Simulation summary

With DFT-PBEsol, we obtain for Li2MgCl4 (Cmmm) (on the lattice of Li2MgBr4) (remark: doubtful) a hole effective mass (harmonic mean over directions) of 2.526 m_0.
With DFT-PBEsol, we obtain for BaSbAsO6 (P-31m) (remark: doubtful: two programs disagree under PBEsol) a hole effective mass (harmonic mean over directions) of 3.474 m_0.
Calculations on PbBiAsSe5 (P-1) with DFT-PBEsol (remark: doubtful) yield a hole effective mass (harmonic mean over directions) of 0.858 m_0.
With TM, we obtain for BiSb5Se6Te3 (P3m1) (remark: doubtful) a hole effective mass (harmonic mean over directions) of 0.665 m_0.
Calculations on ZnIn4P4Se (R3m) (under biaxial strain of +0.8% in the (0001) plane) with DFT (LDA) yield a hole effective mass (harmonic mean over directions) of 0.123 m_0.
With mBJ, we obtain for Zr3TiO8 (I-42m) a hole effective mass (harmonic mean over directions) of 1.950 m_0.
Calculations on C6H14P4O4Te2 (P-1) with rVV10 yield a hole effective mass (harmonic mean over directions) of 2.045 m_0.
Calculations on rock salt rubidium fluoride (-1% axial strain in the [001] direction) with DFT-PBEsol (remark: doubtful) yield a hole effective mass (harmonic mean over directions) of 2.571 m_0.